First-principles data

1. Mn5B2 [C2/c], +3% uniaxial strain along [010], other dimensions held: r2SCAN meta-GGA net spin moment 2.15 μB/atom
2. Pd6SbTe2 [I4mm], -1% biaxial strain in the (001) plane: PET-OMAD-S (machine-learned potential) mean atomic volume 18.5 Å³ per atom
3. ordered NbS1.5Te0.5, nanosheet, uniaxially strained by -0.8% along a shortest lattice vector: DFT-LDA (remark: doubtful) WF 5.93 eV
4. GeBi2Te4 [R-3m, No. 166], -1% (10-10) biaxial strain: rVV10 effective mass of electrons 0.12 m₀
5. magnesium ruthenium cobalt carbide MgRuCo2C [P4/mmm, No. 123]: DFT-LDA (remark: doubtful) lowest zone-center optical phonon frequency (negative if imaginary) 117.0 cm^-1
6. rhombohedral perovskite potassium metaniobate, -4.5% (11-20) biaxial strain, out-of-plane dimension fixed: DFT (PBEsol) computed VBM–CBM gap 1.90 eV
7. Ba9Ge4O [I4/m, No. 87], uniaxially strained by +1% along [001]: DFT (PBEsol) energy relative to the unstrained structure 0.470 meV per atom, tension-positive uniaxial stress 0.448 GPa
8. LaCd2SiN [Cmcm]: r2SCAN meta-GGA reflectance R at λ = 589 nm 49.81 %, refractive index at 589 nm 3.991, 589 nm extinction coefficient 2.626, refractive index at 193 nm 1.095, 193 nm extinction coefficient 1.791
9. LaNi4Si [Cmmm]: vdW-DF-cx mean atomic volume 13.9 Å³ per atom
10. Ru3Rh intermetallic [Pmm2, No. 25], in the unit cell of Ru3Co: LAK average DOS within approximately ±0.2 eV of the Fermi level 0.791 states/eV per atom, mean carrier speed at the Fermi energy 5.617 10⁵ m/s
11. hafnium niobium tungsten carbide Hf2Nb2WC5 [R3m, No. 160], +1.6% (0001) biaxial strain, out-of-plane dimension fixed: r2SCAN meta-GGA average DOS within approximately ±0.2 eV of the Fermi level 0.263 states/eV per atom, energy relative to the unstrained structure 12.77 meV per atom, average in-plane stress (tensile positive) 10.69 GPa
12. ScAuHg [P4/mmm], on the lattice of ScAuAg: WC average DOS within approximately ±0.2 eV of the Fermi level 0.461 states/eV per atom
13. iron lead telluride Fe3PbTe2 [P63/mmc, No. 194], in the unit cell of Fe3GeTe2: rVV10 highest spin moment of any atom 2.365 Bohr magnetons, Poisson's ratio (Hill) 0.380
14. BaCoCu2 intermetallic [R-3m, No. 166]: r2SCAN meta-GGA crystal density 6.173 g/cc, ⟨d_NN⟩ 2.636 Å, cell parameter a 4.209 Å, c lattice constant 17.01 Å, mean distance between the cobalt site and the 6 closest atoms 2.454 Å
15. calcium zinc oxide Ca3ZnO [Pm-3m, No. 221], -1% (110) biaxial strain: HSE06 hybrid DFT mean atomic volume 22.4 Å³ per atom
16. sodium lithium actinium phosphide NaLi2AcP2 [P-3m1, No. 164]: HSE06 hybrid DFT formation energy per atom -1.02 eV/atom